Within DFT-r2SCAN, TlPb2InF8 (space group P2/m) is found to have a hole mass (at 3° from a) of 1.7 m_e, a hole mass (at 3° from the normal to the ab plane) of 28 m_e and a hole mass (along b) of 44 m_e.